r²SCAN+rVV10 gives a surface Si atom (bonded to 4 Ni and Si, and to C of the adsorbate; 0.1 Å above the adsorbate-free surface's top heavy atom) beside intact adsorbed EtCOOH on bare NiSi(010), in the setting Pnma, whose b is the shortest axis (coverage 0.89 per nm²) (remark: the thin slab distorts; the surface is metastable, as it has a lower form; at best metastable, as a reacted form is lower; a bond of the surface opens) a shortest bond length Si-Ni of 2.29 Å, a longest bond length Si-Ni of 2.38 Å, a bond length Si-Si of 2.54 Å and a bond length Si-C (to the adsorbate) of 2.01 Å.